First-principles data

Calculations on the neutral tantalum vacancy in TaNb4TiC3 (space group Cm) (36-atom cell, from the pure elements) with BLYP (remark: doubtful: it includes the strain energy of another functional's geometry) yield a formation energy of 4.08 eV.

With PET-MAD-S 1.6 (machine-learned potential), we obtain for Ag2CuAl (space group P4mm) (remark: doubtful: it relaxed to a cell whose proportions differ from the given one's by over 8%) a lowest optical phonon at the zone centre (negative if imaginary) of 95.03 cm⁻¹.

With BEEF-vdW, we obtain for Hf4Zr4C4N (space group C2/m) (remark: doubtful: it includes the strain energy of another functional's geometry) a formation energy of -0.92 eV per atom.

Calculations on a (100) slab of BaEu2NiO5 (space group Immm) (5.7 Å film) with r2SCAN yield a magnetic moment of 1.56 μB per atom.